Cu2InCoSe4 (I-42m) by PBEsol -> average volume per atom 21.6 Å³/atom
NiRhCaSi2 (I-4m2) by PBEsol -> theoretical bandgap energy 0.00 eV